PBE+D3(BJ) run on InGa2As3 (space group I-4m2), -1.2% (001) biaxial strain finished: average volume per atom = 24.8 Å³/atom
HSE03 run on Bi2InSbTe6, sheet, +1.5% biaxial strain in its plane (remark: doubtful) finished: ionization potential = 5.57 eV